{"compound": "Sr2ZnPAs", "space_group": "P21/m", "system": "(100) surface, 21.1 Å film", "method": "SOGGA", "IP [eV]": 2.94}